First-principles data

Formula & Case & Theory & Remark & Result \\
\hline
bare tungsten(110) & reaction Mo(NMe2)4 → Mo(NMe2)3* + NMe2* (Mo(NMe2)4 = tetrakis(dimethylamido)molybdenum) at a full inhibitor layer of (dimethylamino)trimethylsilane (bound by SiMe3(NMe2) → SiC5H14N* + ½ H2; 2.0 per nm²), less one molecule per cell,, supercell area of 1.48 nm² & optB88-vdW//r²SCAN+rVV10 & not checked against measurements & apparent barrier (transition state vs. separated reactants) -1.96 eV; E$_{a}$ from the adsorbed state 0.74 eV; change in transition-state energy on inhibition, inhibited minus uninhibited, most favourable site on each surface 2.21 eV; reaction energy to the adsorbed products, relative to the separated reactants -2.28 eV \\
amorphous Si3N4 with 4.3 NH2 and 4.3 NH per nm² & reaction [C2F3O2]* + HfCl4 → Cl* + [C2F3O2]HfCl3 at a full inhibitor layer of CF3COOH (bound by CF3COOH + NH2* → C2O2F3* + NH3; 3.4 per nm²), 1.16 nm² cell & HSE06-D3(BJ)//r²SCAN+rVV10 & not checked against measurements; its edge-sharing tetrahedra may be unusually reactive; one patch of a glass that a learned potential made; the slab has a lower form & apparent barrier (transition state vs. separated reactants) 0.99 eV; E$_{a}$ from the adsorbed state 2.02 eV; reaction energy to the adsorbed products, relative to the separated reactants -0.01 eV; E(separated products) − E(separated reactants) 0.34 eV \\
amorphous SiO$_{2}$ surface with an OH density of 4.1 nm⁻² & reaction O-H* + HfCp(NMe2)3 → O-Hf(C5H5)(NMe2)2* + HNMe2 (HfCp(NMe2)3 = (cyclopentadienyl)tris(dimethylamido)hafnium) at a full inhibitor layer of butylphosphonic acid (bound by BuPO3H2 + OH* → PC4H10O3* + H2O; 3.4 per nm²), less one molecule per cell,, supercell area of 1.45 nm² & r²SCAN+rVV10 & not checked against measurements; a spectator ligand has slipped on or left its metal; one patch of a glass that a learned potential made; the slab has a lower form & apparent barrier (transition state vs. separated reactants) 0.08 eV; E$_{a}$ from the adsorbed state 1.11 eV; change in transition-state energy on inhibition, inhibited minus uninhibited, most favourable site on each surface 1.67 eV; reaction energy to the adsorbed products, relative to the separated reactants -0.28 eV; E(separated products) − E(separated reactants) -0.33 eV \\
bare ruthenium(0001) & reaction Ru(chd)(CO)3 → Ru(chd)(CO)3* (between the inhibitors; Ru(chd)(CO)3 = tricarbonyl(1,3-cyclohexadiene)ruthenium) at a full inhibitor layer of bis(dimethylamino)dimethylsilane (bound by SiMe2(NMe2)2 → SiC6H17N2* + ½ H2; 1.9 per nm²), supercell area of 1.57 nm² & rev-vdW-DF2//r²SCAN+rVV10 & not checked against measurements; the inhibitors move aside, over an unknown barrier; the top may be a constrained point on the way into the layer & apparent barrier (transition state vs. separated reactants) 0.59 eV; E$_{a}$ from the adsorbed state 1.08 eV \\
amorphous Al$_{2}$O$_{3}$ surface with an OH density of 7.2 nm⁻² & reaction O-H* + SiH3Cl → O-SiH2Cl* + H2, supercell area of 1.11 nm² & HSE06-D3(BJ)//r²SCAN+rVV10 & r2SCAN+rVV10 missed its lab check on barriers; a higher saddle may lie on the way; one patch of a glass that a learned potential made; other bonds change too; the slab has a lower form & apparent barrier (transition state vs. separated reactants) 0.07 eV \\
amorphous HfO$_{2}$ surface with an OH density of 6.7 nm⁻² & reaction [C4H9S]* + HfCl4 → Cl* + [C4H9S]HfCl3 at a full inhibitor layer of butanethiol (bound by BuSH + OH* → C4H9S* + H2O; 3.3 per nm²), less one molecule per cell,, supercell area of 1.19 nm² & optB88-vdW//r²SCAN+rVV10 & not checked against measurements; from a constrained structure, not a true saddle; one patch of a glass that a learned potential made; the constraint may raise the top & apparent barrier (transition state vs. separated reactants) -0.96 eV; E$_{a}$ from the adsorbed state 0.75 eV \\